First-principles data

With RPBE on rescaled r²SCAN geometries, we obtain for a free-standing [0001] nanowire (d = 0.44 nm) of TaN (P6̄m2) (4 atoms per repeat, as Ta2N2) a DOS at E_F of 0.480 states/(eV atom).
Calculations on randomly distributed substitutional Al on Zr sites in ZrN (Fm3̄m) (5.8 per 100 lattice sites, or 12% of the Zr sites) with LDA on PBEsol geometries yield a DOS at E_F of 0.31 states/(eV atom).
Calculations on a freestanding 0.57-nm-thick (110)-oriented thin film of CuAl₂ (I4/mcm) (5 atomic layers, both faces Al-terminated and cut 1.35 Å above the next Al layer, with 4.9 Cl atoms/nm² adsorbed in an ordered layer on the top face) with r²SCAN yield a DOS(E_F) normalised by the number of atoms in the conductor of 0.443 states/(eV atom).
With GGA-PBEsol, we obtain for randomly distributed substitutional C on N sites in HfN (Fm3̄m) (2.9 per 100 lattice sites, or 6% of the N sites) a DOS at E_F of 0.32 states/(eV atom).